Computed values

first transition state encountered when aqueous F⁻ breaks the Si-O bond of Si(OH)2F-OSi(OH)3 (a cluster representing SiO2), 3 further explicit waters, etchant at 1 mol/L, associative path; at this point: Si-F forms / B3LYP-D4/C-PCM / Si-O distance (bond to the leaving group): 1.631 Å / magnitude of the imaginary frequency: 168 cm-1 / Si-F distance (forming bond): 2.166 Å / angle between the forming bond and the bond to the leaving group: 85 degrees
the first transition state in the aqueous cleavage of the Si-O bond of SiF-O at a corner of the cage Si4O6, whose other corners bear H (a cluster model of SiO2) by acid hydrolysis with H3O⁺, 3 further explicit waters, etchant at 1 mol/L, associative path; at this point: Si-O forms and H transfer / B3LYP-D4/C-PCM / Si-O distance (bond to the leaving group): 1.651 Å / magnitude of the imaginary frequency: 88 cm-1 / Si-O distance (forming bond): 2.327 Å / angle between the forming bond and the bond to the leaving group: 80 degrees
first transition state in the aqueous cleavage of the Si-O bond of Si(OH)3-OHf(OH)3 (a cluster model of a silicate of Hf) by water (helped by H3PO4), 3 further explicit waters, etchant at 1 mol/L, associative path; at this point: Si-O forms and H transfer / B3LYP-D4/C-PCM / Si-O distance (bond to the leaving group): 1.661 Å / magnitude of the imaginary frequency: 496 cm-1 / Si-O distance (forming bond): 1.860 Å / angle between the forming bond and the bond to the leaving group: 89 degrees
first transition state in the aqueous cleavage of the Si-O bond of SiF-O at a corner of the cube Si8O12, whose other corners bear H (a cluster model of SiO2) by water, 3 further explicit waters, in pure water, associative path; at this point: Si-O forms / B3LYP-D4/C-PCM / Si-O distance (bond to the leaving group): 1.627 Å / magnitude of the imaginary frequency: 125 cm-1 / Si-O distance (forming bond): 2.232 Å / angle between the forming bond and the bond to the leaving group: 83 degrees